First-principles data

Crystal, Symmetry, Method, Remark, Mixing energy relative to Zr2ZnIn and Zr2ZnGa in the I4/mmm structure [meV/atom]
Zr8Zn4In3Ga, Immm, SOGGA, doubtful: it includes the strain energy of another functional's geometry, 1.842
orthorhombic Zr8Zn4InGa3, Immm, SOGGA, doubtful: it includes the strain energy of another functional's geometry, 2.497
orthorhombic Zr4Zn2InGa, Cmmm, MACE-MPA-0 (machine-learned potential), doubtful, 9.761